DFT results

With rev-vdW-DF2, we obtain for CH$_2$NH$_2$/Rh(111) a closest C(ads)–Rh(surf) contact of 2.08 angstrom, a closest N(ads)–Rh(surf) contact of 2.11 angstrom, a d(C–H) in the adsorbate of 1.10 angstrom, a d(C–N) in the adsorbate of 1.48 angstrom and a d(N–H) in the adsorbate of 1.02 angstrom.